DFT results

- B2 CuSc in Pm-3m, cubic: r2SCAN elastic Debye temperature θ_D 368.3 K
- Au: r2SCAN elastic Debye temperature θ_D 129.5 K [measured: Debye temperature 165 K (low-temperature value)]
- copper silver iodide CuAgI2 in P-4m2, tetragonal: PET-OMAD-S (machine-learned potential) elastic Debye temperature θ_D 135.3 K
- Ru, P = 6 GPa: PBEsol elastic Debye temperature θ_D 589.6 K [measured: Ru (P63/mmc) at ambient pressure: Debye temperature 600 K (0 K)]